First-principles data

formula & system & functional & remark & adsorption energy with surface reaction, referenced to the gas-phase molecule (exothermic negative) [eV] \\
\hline
adsorption structure of HfCl4 on dehydrated a-SiO2 bearing 1.4 free OH nm⁻² and strained, surface-exposed silicon atoms & coverage 0.69 per nm², reacted: split into HfCl3 (on O) and Cl (on Si), 1 Hf-Cl bond opened & RPBE-D3//r2SCAN+rVV10 & the same calculation in r2SCAN+rVV10 missed its lab check; one small patch, and a learned potential made the glass; the surface is metastable, as it has a lower form; other products may be lower & -2.73 \\